r2SCAN predicts that a Ga atom (bonded to 5 O; to 4 O without the defect; 3.55 Å from the defect) at interstitial H (charge -1; as a hydroxyl; nearest metals Ga at 2.4 Å, Ga at 2.5 Å, Ga at 2.6 Å, Ga at 3.0 Å and In at 3.1 Å) in amorphous InGaZnO_x (In/Ga/Zn molar ratio 1/4/1) (remark: such values missed their lab check; a learned potential made the glass; metals trap two of the electrons, and in HSE06 such forms are almost never as stable as charge +1) has a ⁷¹Ga quadrupole coupling C_Q (eQV_zz/h) of 14.7 MHz and an EFG tensor asymmetry of 0.17. HSE06-D3(BJ)//r2SCAN+rVV10 predicts that the etch step *Ga + *OH + HF(g) + NH3(g) → *Ga-F + H2O(g) + NH3(g) (HF turning OH into H2O, with NH3 as the proton's relay) on hydroxylated beta-phase Ga2O3(010) carrying 5.8 on-top OH and 5.8 bridging OH per nm² (1.37 nm² cell) (remark: not checked against measurements) has an overall reaction energy (isolated reactants to isolated products) of 0.12 eV, an E(separated products) − E(separated reactants) at the best site found of -0.38 eV and a relative energy of the adsorbed product state (separated reactants = 0) of -1.91 eV.